Q: What does DFT-r2SCAN give for MnNiGa (P4/nmm)?
A: The largest atomic moment is 3.86 μB, the magnetisation is 0.00 T, the size of the spin polarisation at Fermi level is 0.0 % and the lead of parallel spins over the best other order is -19 meV per magnetic atom.

Task: estimate the r2SCAN+U result for LiNi2MnO4 (Cmce).
Answer: net magnetic moment 0.50 μB per atom

Task: estimate the PET-MAD corrected by r2SCAN+U result for Co2ZnO4 (Fd-3m) (temperature: 1200).
Answer: mean linear thermal expansion from 300 K to 1200 K in dynamics under a potential corrected by DFT 8.1 10⁻⁶/K, largest less least expansion among the cell's axes, from 300 K to 1200 K, in dynamics under a potential corrected by DFT 0.0 10⁻⁶/K and size of the mean linear thermal expansion from 300 to 1200 K 8.1 10⁻⁶/K

Task: estimate the DFT-HSE06 result for AlLiTe2 (R3m).
Answer: theoretical least direct gap 1.10 eV

Task: estimate the r2SCAN+rVV10 result for RuCl2F (Immm).
Answer: net magnetic moment 0.25 μB per atom

Task: estimate the DFT-r2SCAN result for Cr3Ti3SbAs2 (P-62m).
Answer: net magnetic moment 0.77 μB per atom

Q: What does r2SCAN+rVV10 give for NiCo(CN2)2 (P-6m2)?
A: The largest atomic moment is 2.43 μB, the magnetisation is 0.00 T and the lead of parallel spins over the best other order is -126.7 meV per magnetic atom.

Q: What does HSEsol give for AuKS2 (P2/c)?
A: The formation energy is -0.53 eV per atom.